Simulation summary

half-Heusler MgPtSb(110) surface, thickness t = 6.7 Å | DFT-PBE | surface energy: 0.88 J/m2
Hf1 W1(100) surface in Cmmm, thickness t = 8.3 Å | DFT-PBE | surface energy: 2.19 J/m2